First-principles data

[G0W0 from HSE06 with spin-orbit coupling] zinc-blende GaBi [F-43m]: inversion energy by G0W0 (negative if inverted) = -1.86 eV, margin of the class by G0W0 = 1.86 eV